Simulation summary

a-InGaZnO (In:Ga:Zn = 3:2:1), O atom (bonded to 2 Ga and 1 Zn; 3.46 Å from the defect) at an O vacancy holding one H (charge +1; as H on metal; the missing O was bonded to 1 In, 2 Ga and 1 Zn; nearest metals Ga at 1.9 Å, In at 2.4 Å, Zn at 2.5 Å, Ga at 2.6 Å and Ga at 3.5 Å) | r2SCAN (remark: such values missed their lab check; a learned potential made the glass) | ¹⁷O quadrupole coupling C_Q (eQV_zz/h): 4.27 MHz | η_Q: 0.34
a-InZnO (In:Zn = 5:1), O atom (bonded to 3 In and 1 Zn; 3.82 Å from the defect) at two interstitial H from a split H2 (charge 0; as one H on metal and a hydroxyl; the metals nearest to either H are In at 1.8 Å, Zn at 2.3 Å, Zn at 2.4 Å, In at 2.8 Å and In at 2.8 Å) | HSE06 on r2SCAN geometries (remark: such values missed their lab check; a learned potential made the glass) | ¹⁷O quadrupole coupling C_Q (eQV_zz/h): -2.93 MHz
amorphous In-Ga-Zn oxide (In:Ga:Zn = 2:3:1), O atom (bonded to 3 Ga; 2.84 Å from the defect) at an O vacancy holding one H (charge -1; as H on metal; the missing O was bonded to 2 In and 2 Ga; nearest metals In at 1.6 Å, In at 2.1 Å, Ga at 2.2 Å, Ga at 2.3 Å and Zn at 3.4 Å) | LAK on r2SCAN geometries (remark: such values missed their lab check; a learned potential made the glass; metals trap two of the electrons, and in HSE06 such forms are almost never as stable as charge +1) | ¹⁷O quadrupole coupling C_Q (eQV_zz/h): 5.29 MHz
a-InZnO (In:Zn = 1:5), O atom (bonded to 1 In and 3 Zn at 1.96 to 2.16 Å), defect-free, quenched sample 4 | LAK on r2SCAN geometries (remark: such values missed their lab check; a learned potential made the glass) | ¹⁷O quadrupole coupling C_Q (eQV_zz/h): -3.13 MHz
a-InGaZnO (In:Ga:Zn = 2:1:3), O atom (bonded to 1 Ga and 3 Zn at 1.86 to 2.16 Å), defect-free, quenched sample 6 | r2SCAN with semicore states (remark: such values missed their lab check; a learned potential made the glass; the sign means little, as η is near 1) | ¹⁷O quadrupole coupling C_Q (eQV_zz/h): 3.52 MHz
a-InGaO (In:Ga = 2:1), O atom (bonded to 2 In and 1 Ga; 3.14 Å from the defect) at interstitial H (charge +1; as a hydroxyl; nearest metals In at 2.5 Å, In at 2.6 Å, In at 2.8 Å, Ga at 2.8 Å and In at 3.1 Å) | HSE06 on r2SCAN geometries (remark: such values missed their lab check; a learned potential made the glass) | ¹⁷O quadrupole coupling C_Q (eQV_zz/h): 4.15 MHz
a-InGaO (In:Ga = 1:5), O atom (bonded to 1 In and 2 Ga; to 2 In and 2 Ga without the defect; 3.22 Å from the defect) at an O vacancy (charge +2; the missing O was bonded to 3 Ga; nearest metals Ga at 2.1 Å, Ga at 2.5 Å, Ga at 2.8 Å, Ga at 3.1 Å and Ga at 3.2 Å) | r2SCAN (remark: such values missed their lab check; a learned potential made the glass) | ¹⁷O quadrupole coupling C_Q (eQV_zz/h): 4.68 MHz | η_Q: 0.57
Ga2O3 in the amorphous state, O atom (bonded to 3 Ga; 2.96 Å from the defect) at interstitial H (charge -1; as H on metal; nearest metals Ga at 1.5 Å, Ga at 2.5 Å, Ga at 2.8 Å, Ga at 3.2 Å and Ga at 3.4 Å) | HSE06 on r2SCAN geometries (remark: such values missed their lab check; a learned potential made the glass; usually not the lowest form at this charge) | ¹⁷O quadrupole coupling C_Q (eQV_zz/h): 6.59 MHz
a-GaZnO (Ga:Zn = 1:5), O atom (bonded to 1 Ga and 2 Zn; 2.43 Å from the defect) at an O vacancy (charge +2; the missing O was bonded to 4 Zn; nearest metals Zn at 2.0 Å, Zn at 2.2 Å, Zn at 2.6 Å, Zn at 2.9 Å and Zn at 3.3 Å) | LAK on r2SCAN geometries (remark: such values missed their lab check; a learned potential made the glass) | ¹⁷O quadrupole coupling C_Q (eQV_zz/h): 4.09 MHz
a-GaZnO (Ga:Zn = 1:1), O atom (bonded to 2 Ga and 1 Zn; 3.50 Å from the defect) at an O vacancy with one H 2.2 Å away (charge -1; as H on metal; the missing O was bonded to 1 Ga and 3 Zn; the metals nearest to the vacant site are Zn at 1.5 Å, Zn at 1.9 Å, Zn at 2.1 Å, Ga at 2.3 Å and Ga at 3.4 Å) | HSE06 on r2SCAN geometries (remark: such values missed their lab check; a learned potential made the glass; the structure isn't a minimum in HSE06; metals trap two of the electrons) | ¹⁷O quadrupole coupling C_Q (eQV_zz/h): 6.03 MHz
amorphous Ga-Zn oxide (Ga:Zn = 2:1), O atom (bonded to 2 Ga and 2 Zn; 2.54 Å from the defect) at an O vacancy (charge 0; the missing O was bonded to 2 Ga and 1 Zn; nearest metals Ga at 1.7 Å, Zn at 1.7 Å, Ga at 2.4 Å, Ga at 3.2 Å and Ga at 3.5 Å) | HSE06 on r2SCAN geometries (remark: such values missed their lab check; a learned potential made the glass) | ¹⁷O quadrupole coupling C_Q (eQV_zz/h): 3.07 MHz
amorphous In-Ga-Zn oxide (In:Ga:Zn = 1:2:1), O atom (bonded to 1 In and 2 Ga; to 1 In, 2 Ga and 1 Zn without the defect; 2.00 Å from the defect) at an O vacancy (charge +2; the missing O was bonded to 1 In and 2 Ga; nearest metals Ga at 2.1 Å, Ga at 2.3 Å, In at 3.2 Å, In at 3.4 Å and Ga at 3.5 Å) | HSE06 on r2SCAN geometries (remark: such values missed their lab check; a learned potential made the glass; the structure isn't a minimum in HSE06; includes a lasting rearrangement of the glass) | ¹⁷O quadrupole coupling C_Q (eQV_zz/h): -3.88 MHz
a-InZnO (In:Zn = 1:2), O atom (bonded to 4 Zn; 3.68 Å from the defect) at interstitial H (charge -1; as a hydroxyl; nearest metals Zn at 2.2 Å, Zn at 2.4 Å, Zn at 2.5 Å, Zn at 2.5 Å and Zn at 2.6 Å) | HSE06 on r2SCAN geometries (remark: such values missed their lab check; a learned potential made the glass; it may ionize in a larger cell; metals trap two of the electrons, and in HSE06 such forms are almost never as stable as charge +1; includes a lasting rearrangement of the glass) | ¹⁷O quadrupole coupling C_Q (eQV_zz/h): -3.70 MHz
a-InGaZnO (In:Ga:Zn = 3:1:1), O atom (bonded to 3 In at 2.06 to 2.18 Å), defect-free, quenched sample 5 | r2SCAN with semicore states (remark: such values missed their lab check; a learned potential made the glass) | ¹⁷O quadrupole coupling C_Q (eQV_zz/h): 3.09 MHz
a-GaZnO (Ga:Zn = 5:1), O atom (bonded to 3 Ga; 2.71 Å from the defect) at an O vacancy holding one H (charge -1; as H on metal; the missing O was bonded to 3 Ga; nearest metals Ga at 1.8 Å, Ga at 1.8 Å, Ga at 1.9 Å, Zn at 3.6 Å and Ga at 3.6 Å) | HSE06 on r2SCAN geometries (remark: such values missed their lab check; a learned potential made the glass; metals trap two of the electrons) | ¹⁷O quadrupole coupling C_Q (eQV_zz/h): 5.42 MHz
amorphous In-Ga oxide (In:Ga = 1:2), O atom (bonded to 2 In and 1 Ga; 3.66 Å from the defect) at an O vacancy with one H 3.6 Å away (charge -1; as H on metal; the missing O was bonded to 1 In and 2 Ga; the metals nearest to the vacant site are In at 1.5 Å, Ga at 1.7 Å, In at 2.5 Å, Ga at 3.0 Å and Ga at 3.3 Å) | LAK on r2SCAN geometries (remark: such values missed their lab check; a learned potential made the glass; metals trap two of the electrons, and in HSE06 such forms are almost never as stable as charge +1) | ¹⁷O quadrupole coupling C_Q (eQV_zz/h): 4.77 MHz